{"formula": "As2Se2S", "case": "two-dimensional structure", "xc": "r²SCAN", "ionization energy [eV]": 5.9}